Computed values

We ran r²SCAN on tetragonal LiReO2F4 (P-42_1m) (remark: signs depend on the cell's orientation) and found that its SHG coefficient d14 is -0.02 pm/V.